amorphous InGaZnO_x (In/Ga/Zn molar ratio 3/2/1), O atom (bonded to 3 In; 2.87 Å from the defect) at an O vacancy (charge 0; the missing O was bonded to 3 In and 1 Ga; nearest metals Ga at 1.4 Å, In at 1.8 Å, In at 2.3 Å, In at 2.9 Å and Ga at 3.7 Å); LAK on r2SCAN geometries (remark: such values missed their lab check; a learned potential made the glass; the structure isn't a minimum in HSE06); ¹⁷O QCC (C_Q): 5.36 MHz
underdense amorphous InGaZnO4 of density 4.75 g/cm³, O atom (bonded to 1 In and 2 Ga; 3.82 Å from the defect) at interstitial H (charge -1; as H on metal; nearest metals In at 1.7 Å, Zn at 2.8 Å, Ga at 3.6 Å and Ga at 3.8 Å); LAK on r2SCAN geometries (remark: such values missed their lab check; a learned potential made the glass; usually not the lowest form at this charge); ¹⁷O QCC (C_Q): 3.58 MHz